Ca3GaO [Pm-3m], -1.6% (001) biaxial strain | HSE | computed energy gap 0.00 eV
Cu2ZnI4 [I-42m] | GGA-PBEsol | bulk modulus B_0 24 GPa
MgScCu2 [Fm-3m] | HSE | bulk modulus B_0 79 GPa
BaCaMg [I4mm], +1% (110) biaxial strain | WC (remark: doubtful: it relaxed to a cell whose proportions differ from the given one's by over 8%) | mean atomic volume 38.7 Å^3/atom